HSE06 run on rhombohedral Sr3Sc4O9 [#146] finished: theoretical minimum direct energy gap = 5.200 eV
HSE06 run on cubic CsRbNaYCl6 [#216], -1.6% equibiaxial strain in (001) finished: theoretical minimum direct energy gap = 6.520 eV
evGW@r2SCAN run on tetragonal Zn2SnSe4 [#82] finished: theoretical minimum direct energy gap = 2.257 eV
HSE06 run on tetragonal InGa3P4 [#115] finished: theoretical minimum direct energy gap = 2.239 eV
HSEsol run on monoclinic CH5NSe2 [#7], at 4 GPa finished: theoretical minimum direct energy gap = 1.611 eV
HSE06+D3 run on monoclinic C6Br4O6Ru2 [#12], under +1.2% shear between [100] and [010] finished: theoretical minimum direct energy gap = 3.589 eV, E_strained − E_unstrained = 0.031 meV per atom, shear stress τ = 0.055 GPa
OFR2 run on rhombohedral In3Ga4P4As3 [#160] finished: theoretical minimum direct energy gap = 0.245 eV
DD-RSH-CAM run on orthorhombic N2O [#62], at 4 GPa finished: theoretical minimum direct energy gap = 10.45 eV
HSE06 run on trigonal CdZn7S8 [#156] finished: theoretical minimum direct energy gap = 2.805 eV
r2SCAN+D3(BJ) run on cubic K2SiH6 [#225] finished: theoretical minimum direct energy gap = 3.057 eV
HSE06 run on monoclinic Sn2SeTe [#8] finished: theoretical minimum direct energy gap = 1.088 eV
HSE06 run on rhombohedral Cd2Mg5S4Se3 [#160] finished: theoretical minimum direct energy gap = 2.371 eV
DD-RSH-CAM run on monoclinic C28H16N2 [#15], at 1.5 GPa finished: theoretical minimum direct energy gap = 3.108 eV
r2SCAN0 run on Ge2Si3 [Imma] finished: theoretical minimum direct energy gap = 1.754 eV
DD-RSH-CAM run on triclinic Rb2Al2Se3S [#1] finished: theoretical minimum direct energy gap = 4.784 eV
HSE06+D3 run on rhombohedral Sb2Se2Te [#160], under +0.75% shear between [11-20] and [1-100] finished: theoretical minimum direct energy gap = 0.647 eV, E_strained − E_unstrained = -0.020 meV per atom, shear stress τ = 0.241 GPa
HSE06 run on MgZnSe2 [R3m], +1.6% biaxial strain in the (10-10) plane finished: theoretical minimum direct energy gap = 2.520 eV, hole effective mass mh* harmonically averaged over directions = 0.422 m0, E_strained − E_unstrained = 3.621 meV per atom, avg. in-plane stress (+ = tension) = 1.451 GPa
HSE06@PBE run on monoclinic H6InGaN2F6 [#8], -1% equibiaxial strain in (001) finished: theoretical minimum direct energy gap = 6.800 eV
B1WC run on LaAgTiO4 [P4/nmm] finished: theoretical minimum direct energy gap = 3.005 eV
GFN1-xTB (tight binding) run on orthorhombic Ge2Si11C [#44], lattice parameters set to Sn2Si11C values finished: theoretical minimum direct energy gap = 0.307 eV
M11 run on rhombohedral C4Cl3CoO4Sn [#146] finished: theoretical minimum direct energy gap = 9.876 eV
r2SCAN0 run on monoclinic C2F6Se [#11] finished: theoretical minimum direct energy gap = 5.387 eV
GW (G0W0 from PBE) run on C14H14N4O6 [P-1], at 3 GPa finished: theoretical minimum direct energy gap = 4.286 eV
PBEsol run on Al2PAs [Pmn21] finished: theoretical minimum direct energy gap = 1.530 eV